Calculated properties

TiHf<sub>2</sub>Ga [No. 123] by PET-OMat-S (machine-learned potential) (remark: without LO-TO splitting) → highest-frequency Γ mode without LO–TO splitting 211 cm-1
Zn<sub>2</sub>TiO<sub>4</sub> [No. 164] by PBEsol → enthalpy of formation -2.02 eV per atom; vs expt.: Zn2TiO4 (Fd-3m): formation enthalpy -1650 kJ/mol (298 K)
Al3BN2P2 [P-4m2], +0.8% biaxial strain in the (001) plane by HSE06 → lattice constant a 3.344 angstrom, lattice parameter c 9.236 angstrom, ρ 2.921 g/cm³, mean nearest-neighbour distance 1.960 angstrom, shortest Al–X distance (X in the first shell) 1.930 angstrom, distance from Al to its farthest first-shell neighbor 1.948 angstrom
ordered Sr<sub>0.5</sub>Ca<sub>0.5</sub>NiSi [No. 99] by OFR2 → D(E) averaged from about 0.4 eV below to about 0.4 eV above E<sub>F</sub> 0.699 states/eV per atom
LaMoN<sub>3</sub> [No. 63] by PBEsol → arithmetic mean of the Voigt and Reuss shear moduli 55.79 GPa, modulus of elasticity (Hill average) 147.3 GPa, Poisson's ratio (Voigt–Reuss–Hill average) 0.320, polycrystalline longitudinal elastic wave velocity v<sub>l</sub> 5.829 km/s, transverse acoustic velocity v<sub>T</sub> in polycrystalline form 3.001 km/s
Cu<sub>3</sub>VS<sub>2</sub>Te<sub>2</sub> [No. 35] by r2SCAN → calculated direct gap E<sub>g</sub>,dir 1.104 eV
Sn<sub>7</sub>Ge<sub>3</sub>PbSi [No. 156], at 4.5 GPa by r2SCAN → lattice constant a 4.335 angstrom, lattice parameter c 21.29 angstrom, ρ 6.155 g/cm³, mean nearest-neighbour distance 2.614 angstrom, shortest Sn–X distance (X in the first shell) 2.591 angstrom, distance from Sn to its farthest first-shell neighbor 2.772 angstrom
Ag<sub>3</sub>Au<sub>3</sub>O<sub>4</sub> [No. 166] by PBEsol → D(E) averaged from about 0.4 eV below to about 0.4 eV above E<sub>F</sub> 0.483 states/eV per atom, arithmetic mean of the Voigt and Reuss shear moduli 11.85 GPa, modulus of elasticity (Hill average) 33.37 GPa, C<sub>11</sub> 85.30 GPa, C<sub>12</sub> 65.16 GPa, C<sub>13</sub> 41.38 GPa
ordered PbS<sub>0.25</sub>Te<sub>0.75</sub> [No. 12] by HSE06 → calculated direct gap E<sub>g</sub>,dir 1.135 eV
Ni<sub>2</sub>Ag<sub>3</sub> [No. 166] by PBEsol → C<sub>13</sub> 96.54 GPa, C<sub>33</sub> 246.8 GPa, C<sub>44</sub> 43.49 GPa, Poisson's ratio (Voigt–Reuss–Hill average) 0.344, polycrystalline longitudinal elastic wave velocity v<sub>l</sub> 4.631 km/s, transverse acoustic velocity v<sub>T</sub> in polycrystalline form 2.260 km/s
ScCo<sub>2</sub>Ag [No. 123] by PBEsol → C<sub>12</sub> 111.7 GPa, C<sub>13</sub> 123.1 GPa, C<sub>33</sub> 191.2 GPa, C<sub>44</sub> 99.74 GPa, maximum local spin moment 1.038 μ_B, Poisson's ratio (Voigt–Reuss–Hill average) 0.299
YPSe<sub>4</sub> [No. 2], at 1 GPa by HSE06+D3 → lattice constant a 6.632 angstrom, unit-cell parameter b 6.796 angstrom, lattice parameter c 7.042 angstrom, ρ 4.609 g/cm³, mean nearest-neighbour distance 2.293 angstrom, shortest P–X distance (X in the first shell) 2.152 angstrom
Zn2STe [P3m1], -1.2% biaxial strain in the (11-20) plane by LDA (remark: doubtful: the gap is so narrow that the bands may be crossed or inverted) → calculated direct gap E<sub>g</sub>,dir 0.055 eV
Mn<sub>2</sub>VO<sub>4</sub> [No. 12] by PBEsol (remark: not the ground state) → ρ 4.535 g/cm³, mean nearest-neighbour distance 1.915 angstrom, lattice constant a 11.24 angstrom, unit-cell parameter b 3.112 angstrom, lattice parameter c 5.032 angstrom, interaxial angle β in the conventional cell 110.7 deg
VW<sub>3</sub>CN<sub>3</sub> [No. 187] by PET-OMAD-S (machine-learned potential) → enthalpy of formation -0.63 eV per atom
La2NCl [R-3m], on the lattice of La2CCl by PBEsol → phonon-limited in-plane resistivity ρ<sub>ab</sub> at 300 K 26.78 μΩ-cm, phonon-limited resistivity along the c axis at 300 K 425.3 μΩ-cm, λ<sub>ep</sub> 0.242, mean free path of electrons at 300 K 9.805 nm